Computed values

Within RPBE//r2SCAN+rVV10, the reaction C4H9S* → C4H8 + SH* at a full inhibitor layer of butanethiol (bound by BuSH → C4H9S* + ½ H2; 5.7 per nm²) on bare Ru(0001) (1.57 nm² cell) (remark: r2SCAN+rVV10 missed its lab check on layers' densities and losses; the product isn't quite the equation's) is found to have a reaction energy (to the adsorbed products) of 0.43 eV and a reaction energy (to the separated products) of -0.19 eV.